1. Ba2V3O9 (P21, no. 4), [001] axis strained uniaxially by +1.5%: hybrid DFT (HSE06) maximum spin magnetic moment on a single atom 0.781 μB, energy relative to the unstrained structure 1.036 meV atom⁻¹, uniaxial stress (tension positive) 1.507 GPa